{"formula": "InIrRh6", "sg": "P4/mmm, No. 123", "case": "+1.5% uniaxial strain along [001]", "xc": "DFT (PBEsol)", "DOS near EF (about ±0.2 eV) [states/eV per atom]": 0.893, "strain energy per atom [meV/atom]": 2.484, "uniaxial stress (tension positive) [GPa]": 3.834}
{"formula": "Sr2Pd3ZnGa4", "sg": "P-4m2", "case": "on the lattice of Sr2Au3ZnGa4", "xc": "MVS", "DOS near EF (about ±0.2 eV) [states/eV per atom]": 0.523}
{"formula": "Al2Mn3Si", "sg": "Cmmm, No. 65", "xc": "HSEsol", "DOS near EF (about ±0.2 eV) [states/eV per atom]": 0.428, "electron spin polarization in an energy window around EF [%]": -35.59, "largest atomic spin magnetic moment [μB]": 3.215}
{"formula": "Al2Ga2N3Sb", "sg": "R3m, No. 160", "xc": "HSE06 hybrid DFT", "DOS near EF (about ±0.2 eV) [states/eV per atom]": 0.100}